[r2SCAN+rVV10] NaGaCl4 (P212121): theoretical density = 2.61 g/cm3, energy relative to competing phases = -63 meV atom⁻¹, cohesive energy (E_coh) = 3.26 eV per atom
[r2SCAN meta-GGA] 1H-CaAlSi: theoretical density = 2.37 g/cm3, energy relative to competing phases = -6 meV atom⁻¹, density of states at the Fermi level = 0.32 per eV per atom
[r2SCAN meta-GGA] NaBiO₂ (C2/c): theoretical density = 7.06 g/cm3, energy relative to competing phases = -19 meV atom⁻¹, cohesive energy (E_coh) = 3.74 eV per atom
[r2SCAN meta-GGA] LiWH₄ (I4₁/amd): theoretical density = 7.97 g/cm3, energy relative to competing phases = 93 meV atom⁻¹, cohesive energy (E_coh) = 3.21 eV per atom, density of states at the Fermi level = 0.13 per eV per atom
[r2SCAN meta-GGA] Ca₂PtAg (Fm3̄m): theoretical density = 7.06 g/cm3, energy relative to competing phases = 39 meV atom⁻¹, cohesive energy (E_coh) = 3.82 eV per atom, density of states at the Fermi level = 0.53 per eV per atom
[r2SCAN+rVV10] PbHfO₃ (R3c): theoretical density = 10.27 g/cm3, energy relative to competing phases = 11 meV atom⁻¹, cohesive energy (E_coh) = 6.48 eV per atom
[r2SCAN meta-GGA] Th2BP (R-3m): theoretical density = 8.82 g/cm3, energy relative to competing phases = 173 meV atom⁻¹, cohesive energy (E_coh) = 6.27 eV per atom, density of states at the Fermi level = 0.33 per eV per atom
[r2SCAN meta-GGA] ThOS (P4/nmm): theoretical density = 8.68 g/cm3, energy relative to competing phases = -109 meV atom⁻¹ [observed: density = 8.78 g/cm³ (tetragonal)]
[r2SCAN+rVV10] LiBi₂ (I4/mmm): theoretical density = 9.13 g/cm3, cohesive energy (E_coh) = 2.44 eV per atom, density of states at the Fermi level = 0.35 per eV per atom
[r2SCAN meta-GGA] Lu₂Os (I4/mmm): theoretical density = 12.94 g/cm3, energy relative to competing phases = -6 meV atom⁻¹, cohesive energy (E_coh) = 5.94 eV per atom, density of states at the Fermi level = 0.38 per eV per atom
[r2SCAN meta-GGA] K2Tl2V2O7 (P-3m1): theoretical density = 5.06 g/cm3, energy relative to competing phases = -15 meV atom⁻¹, cohesive energy (E_coh) = 4.89 eV per atom
[r2SCAN meta-GGA] NaCuThTeS2 (Cmcm): theoretical density = 5.29 g/cm3, energy relative to competing phases = 36 meV atom⁻¹, cohesive energy (E_coh) = 4.62 eV per atom
[r2SCAN+rVV10] Mo₂O₆·H₂O (R3): theoretical density = 3.48 g/cm3, energy relative to competing phases = 25 meV atom⁻¹, cohesive energy (E_coh) = 5.12 eV per atom
[r2SCAN meta-GGA] Li₅GaSn₂ (I4̄2d): theoretical density = 4.01 g/cm3, cohesive energy (E_coh) = 2.55 eV per atom, density of states at the Fermi level = 0.054 per eV per atom
[r2SCAN meta-GGA] KTaO₃ (Pm3̄m): theoretical density = 7.00 g/cm3 [observed: density = 7.015 g/cm³ (cubic, single crystal)]
[r2SCAN meta-GGA] NaBa₂TcH₆ (Fm3̄m): theoretical density = 4.90 g/cm3, energy relative to competing phases = -32 meV atom⁻¹, cohesive energy (E_coh) = 3.05 eV per atom
[r2SCAN+D4] W₂O₅Cl₂ (Cmm2): theoretical density = 5.14 g/cm3, energy relative to competing phases = 22 meV atom⁻¹
[r2SCAN meta-GGA] Rb₂NaTlF₆ (Fm3̄m): theoretical density = 5.01 g/cm3, energy relative to competing phases = -26 meV atom⁻¹, cohesive energy (E_coh) = 3.67 eV per atom
[r2SCAN meta-GGA] Cs₂NaLi₅S₄ (Cm): theoretical density = 2.68 g/cm3, energy relative to competing phases = 39 meV atom⁻¹, cohesive energy (E_coh) = 3.23 eV per atom
[r2SCAN+rVV10] InI (Pm3̄m): theoretical density = 5.57 g/cm3, energy relative to competing phases = 60 meV atom⁻¹, cohesive energy (E_coh) = 2.51 eV per atom [observed: InI (Cmcm): cohesive energy = 2.35 eV per atom; InI (phase not stated): density = 5.32 g/cm³ (orthorhombic)]
[r2SCAN meta-GGA] Ba₂Al₂GeSi (P6̄m2): theoretical density = 4.23 g/cm3, energy relative to competing phases = -2 meV atom⁻¹, cohesive energy (E_coh) = 3.83 eV per atom, density of states at the Fermi level = 0.45 per eV per atom
[r2SCAN meta-GGA] La₂Os₃Al (R3̄m): theoretical density = 12.50 g/cm3, energy relative to competing phases = 85 meV atom⁻¹, cohesive energy (E_coh) = 6.16 eV per atom, density of states at the Fermi level = 0.76 per eV per atom
[r2SCAN+rVV10] AgScCr₂O₈·2H₂O (P1̄): theoretical density = 3.58 g/cm3, energy relative to competing phases = -30 meV atom⁻¹, cohesive energy (E_coh) = 4.67 eV per atom
[r2SCAN+rVV10] Pd₂TeI₂ (Cccm): theoretical density = 6.42 g/cm3, energy relative to competing phases = 95 meV atom⁻¹, cohesive energy (E_coh) = 3.09 eV per atom
[r2SCAN+rVV10] ThAsSe (I4/mmm): theoretical density = 8.87 g/cm3, energy relative to competing phases = 6 meV atom⁻¹, cohesive energy (E_coh) = 5.70 eV per atom, density of states at the Fermi level = 0.28 per eV per atom
[r2SCAN+rVV10] PbGa₂SiS₆ (P1): theoretical density = 4.10 g/cm3, cohesive energy (E_coh) = 4.00 eV per atom
[r2SCAN+rVV10] KLiBe₂F₆ (I4): theoretical density = 2.12 g/cm3, energy relative to competing phases = 29 meV atom⁻¹, cohesive energy (E_coh) = 4.95 eV per atom
[r2SCAN meta-GGA] merwinite (Ca₃MgSi₂O₈): theoretical density = 3.33 g/cm3, energy relative to competing phases = 17 meV atom⁻¹, cohesive energy (E_coh) = 6.11 eV per atom [observed: density = 3.33 g/cm³ (merwinite)]
[r2SCAN meta-GGA] HgAsO₃ (P3̄1m): theoretical density = 6.84 g/cm3, energy relative to competing phases = -24 meV atom⁻¹, cohesive energy (E_coh) = 3.43 eV per atom
[r2SCAN meta-GGA] TiOF₂ (P4/mmm): theoretical density = 3.03 g/cm3, energy relative to competing phases = 109 meV atom⁻¹, cohesive energy (E_coh) = 5.78 eV per atom [observed: TiOF2 (cubic, Pm-3m): density = 3.09 g/cm³ (X-ray diffraction)]
[r2SCAN meta-GGA] Sc₂PtAu (P4/mmm): theoretical density = 10.79 g/cm3, energy relative to competing phases = 10 meV atom⁻¹, cohesive energy (E_coh) = 5.37 eV per atom, density of states at the Fermi level = 0.59 per eV per atom
[r2SCAN meta-GGA] TbLuW2C3 (Cm): theoretical density = 12.12 g/cm3, energy relative to competing phases = 5 meV atom⁻¹, density of states at the Fermi level = 0.21 per eV per atom